First-principles data

According to DFT (PBE), NbMo₂(010) [Fmmm] (11.3 Å film) (remark: doubtful: it includes the strain energy of another functional's geometry) has a specific surface energy of 2.58 J/m^2.
According to DFT (PBEsol), the (010) surface of AgInBi [Imm2] (4.2 Å film) has a specific surface energy of 0.51 J/m^2.
According to DFT (PBE), the (001) surface of CsReN2F2 [C2/c] (6.1 Å film) (remark: doubtful: it includes the strain energy of another functional's geometry) has a specific surface energy of 0.07 J/m^2.
According to PET-OMAD-S (machine-learned potential), the (001) surface of ReP3 [Pnma] (10.3 Å film) has a specific surface energy of 2.05 J/m^2.
At the DFT (PBE) level, pyrite-type CoTe₂(110) (6.7 Å film) shows a specific surface energy of 0.61 J/m^2.
According to DFT (LDA), ordered PbS₀.₄Se₀.₆(110) [C2/m] (12.3 Å film) (remark: doubtful: it includes the strain energy of another functional's geometry) has a specific surface energy of 0.58 J/m^2.
According to PET-MAD-S 1.6 (machine-learned potential), the (11-20) surface of Ga2NAs [R3m] (5.4 Å film) has a specific surface energy of 0.46 J/m^2.
According to PET-OMat-S+D3(BJ) (machine-learned potential), ordered Cd₀.₅Hg₀.₅Te(112̄0) [R3m] (6.9 Å film) has a specific surface energy of 0.33 J/m^2.
At the DFT (PBEsol) level, NiSn(110) [Pnma] (9.6 Å film) shows a specific surface energy of 1.46 J/m^2.
At the LDA (VWN) level, AgMg₃(0001) [P6₃/mmc] (7.3 Å film) (remark: doubtful: it includes the strain energy of another functional's geometry) shows a specific surface energy of 0.87 J/m^2.
At the revPBE level, InGa₂P₃(010) [Imm2] (5.9 Å film) (remark: doubtful: it includes the strain energy of another functional's geometry) shows a specific surface energy of 0.62 J/m^2.
At the DFT (PBE) level, VNiSi(110) [F4̄3m] (7.7 Å film) (remark: doubtful: it includes the strain energy of another functional's geometry) shows a specific surface energy of 2.05 J/m^2.
According to RPBE, B2 SiRu(110) (8.2 Å film) (remark: doubtful: it includes the strain energy of another functional's geometry) has a specific surface energy of 1.35 J/m^2.
According to PW91, MoP(112̄0) [P6̄m2] (8.1 Å film) (remark: doubtful: it includes the strain energy of another functional's geometry) has a specific surface energy of 2.39 J/m^2.
At the DFT (LDA) level, ordered Hf₀.₅Ti₀.₅N(010) [C2/m] (4.6 Å film) shows a specific surface energy of 3.36 J/m^2.
According to r2SCAN+D3(BJ), Al₃PAs₂(112̄0) [P3m1] (4.0 Å film) (remark: doubtful: it includes the strain energy of another functional's geometry) has a specific surface energy of 0.84 J/m^2.